Computed values

Task: estimate the PET-OMat-S (machine-learned potential) result for Cs2CoSeSF [P3m1].
Answer: energy relative to the composition-weighted average of Cs2CoS2F and Cs2CoSe2F in their P-3m1 forms 3.222 meV per atom